Simulation summary

When the point defect Sn(In) in monoclinic double perovskite Sr2InNbO6 (in the growth environment that most promotes this defect) is calculated with r²SCAN with HSE06 band edges, the ΔHf (EF = E_VBM + Eg/2) is -0.82 eV.

When the point defect Sn(Bi) in Bi10O12(SeO4)3 (C2, #5) (Wyckoff position 4c at (0.24, 0.5, 0.82), chemical potentials set by the host's decomposition phases) is calculated with r²SCAN with HSE06 band edges, the ΔHf (EF = E_VBM + Eg/2) is 1.54 eV.

We ran r²SCAN+rVV10 with HSE06 band edges on the point defect Vac(O) in Hf(HPO4)2·H2O (P2_1/c, #14) (Wyckoff 4e, fractional coordinates (0.27, 0.72, 0.77), defect formation energy minimized over allowed chemical potentials) (remark: further charges may be stable; From another starting structure this defect rearranged the whole cell, so a lower form exists, its energies are upper limits, and its levels may be wrong) and found that its ΔHf (EF = E_VBM + Eg/2) is 1.58 eV.

When the point defect O(S) in YPS4 (I4_1/acd, #142) (Wyckoff position 32g (0.07, 0.0, 0.84), chemical potential limit giving the lowest defect formation energy) is calculated with r²SCAN with HSE06 band edges (remark: further charges may be stable), the ΔHf (EF = E_VBM + Eg/2) is 0.61 eV.

When the point defect O(S) in HfS3 (P2_1/m, #11) (Wyckoff 2e, fractional coordinates (0.74, 0.25, 0.45), defect formation energy minimized over allowed chemical potentials) is calculated with r²SCAN+rVV10 with HSE06 band edges, the ΔHf (EF = E_VBM + Eg/2) is 1.34 eV.

We ran r²SCAN with HSE06 band edges on the point defect Vac(Hf) in alpha-NaFeO2-type SrHfN2 (R-3m, #166) (in the growth environment that most promotes this defect) (remark: further charges may be stable) and found that its ΔHf (EF = E_VBM + Eg/2) is 6.12 eV.

We ran r²SCAN with HSE06 band edges on the point defect Vac(C) in Al4CO4 (Cmc2_1, #36) (in the growth environment that most promotes this defect) (remark: further charges may be stable) and found that its ΔHf (EF = E_VBM + Eg/2) is 3.55 eV.

When the point defect Al(Si) in wurtzite-kesterite Cu2ZnSiS4 (in the growth environment that most promotes this defect) is calculated with r²SCAN with HSE06 band edges, the ΔHf (EF = E_VBM + Eg/2) is -0.18 eV.